the tetragonal AlInAs$_2$ (001) [zincblende (100)]/cubic Si (100) interface was studied in r2SCAN+rVV10, where its smallest cross-interface atomic separation equals 2.45 angstrom and its interface dipole Δ equals -0.672 eV.

the tetragonal Mo$_2$B (001)/cubic Si (100) interface was studied in r2SCAN+rVV10, where its smallest cross-interface atomic separation equals 2.55 angstrom and its interface dipole Δ equals 0.309 eV.